{"compound": "Eu2ZnSi2O7", "space_group": "P-42_1m", "method": "r²SCAN", "net moment [μB/atom]": 1.2}